At the LAK on r2SCAN geometries level, an O atom (bonded to 3 In; 2.90 Å from the defect) at an O vacancy with one H 2.3 Å away (charge -1; as H on metal; the missing O was bonded to 2 In and 1 Ga; the metals nearest to the vacant site are Ga at 1.4 Å, In at 1.8 Å, In at 2.2 Å, Ga at 3.3 Å and Zn at 3.5 Å) in a-InGaZnO4 (cooling rate 3 K/ps) (remark: such values missed their lab check; a learned potential made the glass; metals trap two of the electrons, and in HSE06 such forms are almost never as stable as charge +1) shows a NQCC C_Q for ¹⁷O of 4.45 MHz.
According to r2SCAN on HSE06 geometries, the (Ti_Al–O_N) defect complex in AlN (charge 0, spin 1, about Cs symmetry, nucleus: O with 3 Al at 1.86 to 1.89 Å and 1 Ti at 2.16 Å, part of the defect, 2.16 Å from the atom with the most spin) has a ¹⁷O quadrupole coupling constant of 1.69 MHz and a net spin within the atom's Voronoi cell of 0.078 electrons.
At the r2SCAN+rVV10 level, the reaction Ge-Ge + HCl → Ge-Cl + H-Ge of one molecule with one Ge-Ge bond in GeSe with an amorphous structure (final (product) state at a representative Ge–Ge bond (2.47 Å), attacked Ge environment 2 Se + 2 Ge, leaving Ge environment 2 Se + 2 Ge at 91°, 102° and 151° to the bond) (remark: a learned potential made the glass) shows a Ge(attacked)–Ge(leaving) distance of 3.20 Å, a distance from the molecule-derived Cl to the attacked Ge site of 2.25 Å, a distance between the Cl of the molecule and the transferred H of 2.80 Å and an internuclear distance r from the migrating H to the leaving-group Ge of 1.61 Å.
At the PBEsol (partly with r2SCAN force constants) + T-matrix and Boltzmann transport level, Al_i in GaN (q = +1, defect density 1×10²⁰ cm⁻³, without phonon-carrier scattering) (remark: the same calculation in r2SCAN missed its lab check on dopants that give free carriers; the defect's scattering is probably a little low; rough, as an atom is too loosely held to be harmonic) shows a mean phonon-defect scattering rate τ⁻¹ at 1 THz from the force-constant perturbation VK alone of 0.40 ns⁻¹, a mean phonon-defect scattering rate τ⁻¹ at 1.5 THz from the force-constant perturbation VK alone of 26 ns⁻¹, a mean phonon-defect scattering rate τ⁻¹ at 2 THz from the force-constant perturbation VK alone of 45 ns⁻¹, a mean phonon-defect scattering rate τ⁻¹ at 3 THz from the force-constant perturbation VK alone of 16 ns⁻¹, a mean phonon-defect scattering rate τ⁻¹ at 4 THz from the force-constant perturbation VK alone of 69 ns⁻¹ and a mean phonon-defect scattering rate τ⁻¹ at 6 THz from the force-constant perturbation VK alone of 99 ns⁻¹.
At the DD-PBE0 on HSE06 geometries level, Mn_Si in zincblende Si0.5Ge0.5 [#216] (an ordered alloy, charge +1, spin 1, about Td symmetry, nucleus: Si with 4 Ge at 2.39 to 2.41 Å, 3.94 Å from the atom with the most spin, mean of 12 alike) (remark: may be spin-contaminated; the isotropic part lacks core polarization) shows a ²⁹Si isotropic hf coupling (Axx + Ayy + Azz)/3 of -7.36 MHz and an anisotropic ²⁹Si hyperfine constant b (A∥ = a + 2b) of 0.63 MHz.
According to r2SCAN+rVV10, a Mg atom (bonded to 6 C, and to 2 O of the surface) of intact adsorbed MgCp2 on a-SiO2 with OH coverage of 4.1 nm⁻² (coverage = 0.69/nm2) (remark: one small patch, and a learned potential made the glass; the surface is metastable, as it has a lower form; partly dissociated, with a bond stretched by over 18%) has a vertical offset Δz from the highest non-H atom of the pre-adsorption surface of 0.0 Å.
At the HSE06-D3(BJ)//r2SCAN+rVV10 level, the reaction Cu* + H(Me2amd)(g) → Cu(Me2amd)* + H* (on O) (Me2amd = N,N'-dimethylacetamidinate) at a top Cu atom (originally bonded to 3 O) on bare CuO(111) (1.39 nm² cell) (remark: not checked against measurements; r2SCAN+rVV10 distorts this crystal's cell) shows a reaction energy of the ligand's uptake of -2.37 eV.
At the ωB97M-V/C-PCM//B3LYP-D4 level, Si–Si bond cleavage in the silicon cluster model Si(OH)3-Si(OH)3 by HF2⁻ in aqueous solution (associative attack at 1 molar etchant, with 3 more water molecules included explicitly) (remark: this method missed its lab check) shows a G_rel of the reactant complex (RC) at 25 °C, with the infinitely separated reactants set to zero of 13.2 kJ mol⁻¹, a Gibbs free energy change at 25 °C from the separated reactants to transition state 1 (Si-F bond-forming step) of 30.1 kJ mol⁻¹, a Gibbs free energy of the first intermediate (adduct) relative to the separated reactants at 25 °C of 17.0 kJ mol⁻¹, a Gibbs free energy of TS2 (Si–Si bond cleavage) relative to the separated reactants at 25 °C of 63.2 kJ mol⁻¹, a G(INT2) − G(separated reactants) at 25 °C (bond broken, new group on the center) of 25.1 kJ mol⁻¹ and a free energy of the H-transfer transition state TS3 relative to the isolated reactants at 25 °C of 32.9 kJ mol⁻¹.
At the r2SCAN+rVV10 level, a Cl atom (bonded to Mo, and to 3 Ta of the surface; one of 4 alike) of intact adsorbed MoCl5 on bare (110)-oriented tantalum surface (coverage = 0.81/nm2) (remark: at best metastable, as a reacted form is lower) shows a chlorine–molybdenum bond length of 2.57 Å, a distance from Cl to the nearest surface Ta atom of 2.59 Å, a length of the longest bond from chlorine to surface tantalum of 2.73 Å and a vertical offset Δz from the highest non-H atom of the pre-adsorption surface of 2.0 Å.
At the rev-vdW-DF2 level, CH3CH2OH(ads) on O-precovered Ru(0001) with an O areal density of 9.8 × 10^14 cm⁻² (supercell area of 1.02 nm²) (remark: this method missed its lab check on clean surfaces) shows an adsorption energy (negative values indicate binding) of -1.17 eV and an adsorption energy difference from the bare surface (positive if weaker) of -0.33 eV.
According to DD-PBE0 on HSE06 geometries, the (H_i–Y_Zr) defect complex in monoclinic ZrO2 [#14] (charge -1, spin 1/2, about C1 symmetry, nucleus: Zr with 7 O at 2.14 to 2.26 Å and 1 H at 2.35 Å, with the most spin) (remark: this charge is never the stable one) has a net spin within the atom's Voronoi cell of 0.352 electrons.
At the PBE0-D3(BJ) on r2SCAN+rVV10 geometries level, one NH3 molecule in GeO2 with an amorphous structure (remark: not checked against measurements; a learned potential made the glass; in some cells a lower path may be missing, or one of the path's saddles is unconfirmed, so the barrier may be too low) shows a permeation energy barrier ΔE_perm (top of the easiest pathway through the glass, with the free gas as zero), median value for 5 cells of 0.26 eV and an energy barrier for diffusion along the easiest path through the glass (highest point minus lowest-energy site, median of 5 supercells) of 1.38 eV.
According to binary-encounter-Bethe (BEB) theory on Hartree-Fock orbitals with an ωB97M-V threshold, gaseous LiI (name: lithium iodide) (remark: this method missed its lab check) has a σ_max (total electron-impact ionization) of 9.42 Å².
At the r2SCAN on HSE06 geometries level, the (La_Al–La_Al) defect complex in α-Al2O3 [#167] (charge -1, spin 1/2, about C1 symmetry, nucleus: La with 9 O at 2.17 to 3.02 Å, part of the defect, 3.29 Å from the atom with the most spin) shows a net spin within the atom's Voronoi cell of 0.273 electrons.
At the binary-encounter-Bethe (BEB) theory on G0W0 levels//ωB97X-D3(BJ) level, gaseous CH3CHF (name: 1-fluoroethyl radical) (remark: not checked against measurements) shows an electron-impact ionization rate constant (Maxwellian EEDF, Te = 2 eV) of 1.3e-16 m³/s, an electron-impact ionization rate constant (Maxwellian EEDF, Te = 3 eV) of 9.6e-16 m³/s, an electron-impact ionization rate constant (Maxwellian EEDF, Te = 5 eV) of 6.4e-15 m³/s and an electron-impact ionization rate constant (Maxwellian EEDF, Te = 10 eV) of 3.7e-14 m³/s.
According to rev-vdW-DF2, CH2CHCHC(ads) → CHCHCHC(ads) + H(ads) on HfSi(210) (Si termination, b < c < a setting) (remark: not checked against measurements) has a reaction energy for separately adsorbed reactants and products of -0.03 eV.
According to DFT-r2SCAN, an O atom (bonded to 2 Ga and 2 Zn; to 2 Ga and 1 Zn without the defect; 3.47 Å from the defect) at interstitial H (charge +1; as a hydroxyl; nearest metals Ga at 2.3 Å, Ga at 2.4 Å, Ga at 2.6 Å, Zn at 2.6 Å and Zn at 3.0 Å) in a-Ga-Zn-O (cation ratio Ga:Zn = 2:1) (remark: not checked against measurements; a learned potential made the glass; without the cell's charged background, about 0.2 eV higher per unit of positive charge; with the core hole its sign may differ) has an initial-state O 1s core-level shift (CLS) from the mean O binding energy in the defect-free film of 0.96 eV and an initial-state O 1s core-level binding energy shift relative to the same atom in the defect-free structure of 0.81 eV.
At the DFT-HSE06 level, Ir_Ti in rutile TiO2 (q = +1, S = 1, near-D2h (mmm) point group) shows a total net spin on iridium atoms of 1.18 electrons, a total net spin on oxygen atoms of 0.82 electrons and a total net spin on titanium atoms of 0.00 electrons.
According to optB88-vdW//rev-vdW-DF2, CH3(ad) on Mo(321) precovered with the same species at an areal density of 7.2 nm⁻² (supercell area of 1.11 nm²) (remark: the same calculation in rev-vdW-DF2 missed its lab check on clean surfaces; the search may have missed a lower arrangement of the layer) has an adsorption energy (negative values indicate binding) of -2.24 eV and an adsorption energy difference from the bare surface (positive if weaker) of 0.52 eV.
According to DFT-HSE06, N_O in m-HfO2 (Wyckoff position 4e, coordinated by 3 Hf and 1 O at 2.19 Å on average, Δμi = 0 for all elements (elemental references)) (remark: not checked against measurements) has a defect formation energy ΔHD,q (q = +4, EF = EV) of -0.46 eV.
At the ωB97M-V//ωB97X-D3(BJ) level, the gas-phase dissociative ionization e⁻ + Ta(NtBu)(NMe2)2 → Ta(NtBu)(NMe2) + NMe2⁺ (rearranged) + 2 e⁻ (remark: not checked against measurements) shows a thermochemical onset at 0 K of 9.69 eV.
At the PBE0-D3(BJ)/SMD//B3LYP-D4 with 12 explicit outer waters level, the loss of H⁺ and 2 H2O from [Hg(C2HO4)(H2O)5]⁺ in water to give [Hg(C2O4)(H2O)3] (ligand, in any protonation state: oxalate) (remark: the same calculation in ωB97M-V/SMD missed its lab check; the method's mean absolute error on like measurements is 2.2 log units) shows a pKa (25 °C) of -1.5.
At the HSE06 on r2SCAN+rVV10 geometries level, layered hexagonal (held flat) AlN with In on 4.17% of the cation sites and Y on 4.17% of the cation sites (stress-free, one quasi-random Al44In2Y2N48 cell) (remark: not checked against measurements) shows a ΔE vs. wurtzite (B4) of 236.6 meV per formula unit.
At the rev-vdW-DF2 level, CN on Ir(100) shows a closest C(ads)–Ir(surf) contact of 2.01 Å, a closest N(ads)–Ir(surf) contact of 2.09 Å and a d(C–N) in the adsorbate of 1.30 Å.